Computed values

1. RhSi deposition by thermal ALD on (011)-oriented, silicon-terminated RhSi (isostructural with MnP, b < a < c) exposed to RhCl₃ and then SiH₂Cl₂ in each cycle, doses: 10 Pa for 2 s then 100 Pa for 10 s, with 5 s purges: a mean-field microkinetic model on optB88-vdW//rev-vdW-DF2 (worse than guessing on published processes) (remark: this model missed its lab check; growth from the precursor alone may be false; some by-products' volatility is assumed; saturation is unsure, as dense layers rebuild the surface; unlimited, CVD-like growth from an endless supply of gas; the amount may depend on the film's assumed reach) net growth per cycle of rhodium at a deposition temperature of 200 °C 7.4 atoms/nm², net growth per cycle of silicon at a deposition temperature of 200 °C 5.3 atoms/nm²
2. anatase TiO2 with 1 Al for Ti and 1 interstitial H in 8 formula units, lowest arrangement found, stress-free: r²SCAN+rVV10 (remark: this method missed its lab check; these methods wrongly put other TiO2 phases below rutile) ΔE_tot w.r.t. the rutile-type phase 19.9 meV per formula unit
3. Si-N cleavage reaction in the SiN_x wet etch by aqueous H₂SO₄ (model cluster Si(NH₂)₂F-NHSiH₃), 3 additional explicit water molecules, 1 M preassociated etchant, associative pathway: ωB97M-V/C-PCM//B3LYP-D4 (remark: this method missed its lab check; in ωB97M-V/SMD it lies below a neighboring minimum, so is no barrier from that side) relative Gibbs energy of TS2 (hydrogen transfer, 25 °C, separated reactants as zero) -30.2 kJ mol⁻¹, ΔG(separated reactants → H-transfer TS3) at 25 °C -52.2 kJ mol⁻¹, ΔG‡ of TS5 measured from the separated reactants (H-transfer step, 25 °C) -76.0 kJ mol⁻¹
4. a-Si₃N₄ with 4.3 NH₂/nm² and 4.3 NH/nm², reaction [C4H7O2]* + Hf(NMe2)4 → NMe2* + [C4H7O2]Hf(NMe2)3 (Hf(NMe2)4 = tetrakis(dimethylamido)hafnium) at a full inhibitor layer of butanoic acid (bound by nPrCOOH + NH2* → C4H7O2* + NH3; 4.3 per nm²), less one molecule per cell,, cell footprint 1.16 nm², gas pressure set to 10 Pa: transition-state theory on r²SCAN+rVV10 (remark: not checked against measurements; a higher saddle may lie on the way; its edge-sharing tetrahedra may be unusually reactive; one patch of a glass that a learned potential made; the slab has a lower form; with estimated vibrations) lg(r_net / s⁻¹) per site, competing pathways excluded, T = 150 °C -33.2, lg(r_net / s⁻¹) per site, competing pathways excluded, T = 250 °C -28.2, lg(r_net / s⁻¹) per site, competing pathways excluded, T = 350 °C -24.7
5. ZnInGaO4 in R3m, V on Zn's site, ordered model, charge +3, no free-carrier scattering, 1e20 defects/cm³, averaged over directions: r²SCAN + T-matrix and Boltzmann transport (remark: this method missed its lab check on dopants that give free carriers; the defect's scattering is probably a little low; the real, disordered material conducts heat much less well) phonon thermal conductivity at 300 K with defect-induced force-constant changes but no mass difference 17.1 W m⁻¹ K⁻¹
6. bare Ru(0001), bis(ethylcyclopentadienyl)ruthenium adsorbed on a full inhibitor layer of iodoethane (bound by EtI → C2H4* + I* + ½ H2; 2.5 per nm²), less one molecule per cell,, 1.57 nm² cell: transition-state theory on r²SCAN+rVV10 (remark: not checked against measurements; with estimated vibrations) Arrhenius desorption activation energy of the intact molecule at 250 °C 1.60 eV, log10(ν_des / s⁻¹) for desorption of the intact molecule at 250 °C 18.5, log10 k_des (k_des in s⁻¹) for desorption of the intact molecule at 150 °C -0.6, log10 k_des (k_des in s⁻¹) for desorption of the intact molecule at 250 °C 3.1, log10 k_des (k_des in s⁻¹) for desorption of the intact molecule at 350 °C 5.5
7. the gas-phase reaction Ge(NMe2)2 → GeH(NMe2) + MeN=CH2: CCSD(T)//PBE0-D3(BJ) (remark: not checked against measurements) reaction enthalpy at 298 K 134.4 kJ mol⁻¹
8. bimolecular gas-phase exchange TaBr₅ + Si₂H₆ → TaHBr₄ + SiH₃SiH₂Br: CCSD(T)//ωB97X-D3(BJ) (remark: not checked against measurements) enthalpy of reaction at 298 K 31.3 kJ mol⁻¹